Simulation summary

Crystal, Space group, System, Method, Remark, Result
B5O12Tm3(0 0 1) surface, #53, another cut, r2SCAN, may be polar, surface energy 2.11 J/m^2
thallium hexafluorosilicate, #225, -, r2SCAN, -, shear elastic modulus 6 GPa; modulus of elasticity in tension 17 GPa
MnS6Ta3, #182, -, r2SCAN, -, formation energy per atom -1.28 eV per atom
AgAl5S8, #51, -, r²SCAN+rVV10, -, B_0 94 GPa
rubidium perrhenate(0 1 0) surface, #60, -, r²SCAN+rVV10, -, adsorption energy of H2O calculated with this run's functional -0.49 eV
Mg6Nb5O21P, #1, -, r²SCANh, -, volume 12.4 Å³/atom
La3N4Th, #221, -, r2SCAN, -, density 8.05 g/cm^3; ΔE vs. competing phases 41 meV/atom; cohesive energy E_c 6.20 eV per atom; DOS at the Fermi level 0.19 per eV per atom
CsSc2S3, P-3m1, -, r²SCAN+rVV10, -, magnetization M 0.00 Bohr magnetons per atom